Calculated properties

With HSE06 ΔSCF on r2SCAN+rVV10 geometries, we obtain for a C atom (in C9H17N2Zr; bonded to 3 H and N; one of 3 alike) of the adsorbed product of the step O-H* + ZrCp(NMe2)3 → O-Zr(C5H5)(NMe2)2* + HNMe2 on hydroxylated monoclinic HfO2(001) surface (7.6 bridging OH/nm²) (surface concentration Γ = 0.95 nm⁻²) (remark: not checked against measurements; the product may have lower forms) a XPS chemical shift of C 1s relative to carbon bonded to 3 H and N in gaseous cyclopentadienyl tris(dimethylamino)zirconium of -0.54 eV.